Formula & Case & Functional & Remark & Ta-Ta bond length (min) [Å] & Maximum bond distance r$_{max}$(Ta–Ta) [Å] & Shortest Ta–C bond length to the adsorbate [Å] & Distance from Ta to its farthest bonded C neighbour in the adsorbate [Å] & Ta(surface)-Pt(adsorbate) bond distance [Å] \\
\hline
clean Ta(110) & surface Ta atom (bonded to 10 Ta, and to 2 C and Pt of the adsorbate; 0.1 Å above the adsorbate-free surface's top heavy atom; one of 2 alike) beside reacted Pt(MeCp)Me3 (split into C8H13Pt (on Ta) and CH3 (on Ta)), surface coverage 0.81 nm⁻² & r2SCAN+rVV10 & other products may be lower & 2.83 & 3.39 & 2.48 & 2.83 & 2.71 \\